First-principles data

Q: What does r2SCAN+rVV10 give for Rb₃InSb₂ (Ibam, #72)?
A: The density ρ is 4.01 g/cm3, the formation energy with respect to competing phases is -3 meV/atom and the cohesive energy E_c is 2.35 eV atom⁻¹.